Simulation summary

orthorhombic Ba$_{2}$InGaS$_{5}$ (Cmc2$_{1}$, orthorhombic), temperature: 300 K / r2SCAN+rVV10 / v$_{median}$ of heat carriers along the axis of smallest κ 2.0 km/s / median lifetime of heat-carrying phonons along the direction of lowest thermal conductivity 15 ps
orthorhombic InAlSe$_{3}$ (Cmc2$_{1}$, orthorhombic), temperature: 600 K / r2SCAN+rVV10 / v$_{median}$ of heat carriers along the axis of smallest κ 1.5 km/s / median lifetime of heat-carrying phonons along the direction of lowest thermal conductivity 32 ps
rhombohedral NiCo$_{3}$O$_{8}$ (R$\bar{3}$m, rhombohedral), temperature: 600 K / r2SCAN+U+rVV10 / v$_{median}$ of heat carriers along the axis of smallest κ 1.6 km/s / median lifetime of heat-carrying phonons along the direction of lowest thermal conductivity 17 ps
MgPt(BO3)2 (R-3), at 300 K / DFT-r2SCAN / v$_{median}$ of heat carriers along the axis of smallest κ 2.0 km/s / median lifetime of heat-carrying phonons along the direction of lowest thermal conductivity 24 ps
BaYCuCoO5 (P4mm), at 300 K / r2SCAN+U / median phonon group velocity (heat-carrying modes, κ$_{max}$ direction) 2.5 km/s / median lifetime of phonons carrying heat along the best-conducting direction 4.6 ps
tetragonal HoBi$_{2}$O$_{4}$Cl (P4/mmm, tetragonal), temperature: 300 K / DFT-r2SCAN / median phonon group velocity (heat-carrying modes, κ$_{max}$ direction) 2.0 km/s / median lifetime of phonons carrying heat along the best-conducting direction 12 ps
orthorhombic AlCrS$_{3}$ (Pnma, orthorhombic), temperature: 300 K / DFT-r2SCAN / median phonon group velocity (heat-carrying modes, κ$_{max}$ direction) 2.7 km/s / median lifetime of phonons carrying heat along the best-conducting direction 22 ps
K2Ti4O9 (C2/m), at 600 K / DFT-r2SCAN / median phonon group velocity (heat-carrying modes, κ$_{max}$ direction) 2.2 km/s / median lifetime of phonons carrying heat along the best-conducting direction 0.48 ps
monoclinic Cu$_{2}$ZrTeSeS (C2/m, monoclinic), temperature: 300 K / DFT-r2SCAN / median phonon group velocity (heat-carrying modes, κ$_{max}$ direction) 1.6 km/s / median lifetime of phonons carrying heat along the best-conducting direction 13 ps
tetragonal RbInTe$_{2}$ (I4/mcm, tetragonal), temperature: 300 K / r2SCAN+rVV10 / median phonon group velocity (heat-carrying modes, κ$_{max}$ direction) 1.1 km/s / median lifetime of phonons carrying heat along the best-conducting direction 12 ps
orthorhombic Cs$_{2}$LiMnO$_{4}$ (Cmc2$_{1}$, orthorhombic), temperature: 300 K / r2SCAN+U / v$_{median}$ of heat carriers along the axis of smallest κ 1.2 km/s / median lifetime of heat-carrying phonons along the direction of lowest thermal conductivity 8.2 ps
tetragonal AgIn$_{4}$AlSe$_{8}$ (P$\bar{4}$2m, tetragonal), temperature: 600 K / r2SCAN+rVV10 / median phonon group velocity (heat-carrying modes, κ$_{max}$ direction) 1.0 km/s / median lifetime of phonons carrying heat along the best-conducting direction 4.6 ps